Simulation summary

1. P63/mmc Ta4AlC3(0001) on P-3m1 ZrTe2(0001): r²SCAN+rVV10 work of separation 1.56 J/m2, shortest distance across the interface 2.77 Å, contact potential -0.0595 eV
2. KTaO3/BaTiO3 heterostructure on a (001) BaTiO3 substrate: a dielectric-dependent hybrid + spin-orbit coupling valence-band edge of KTaO3 above that of BaTiO3 -0.413 eV, calculated bandgap of KTaO3 3.77 eV, calculated bandgap of BaTiO3 3.19 eV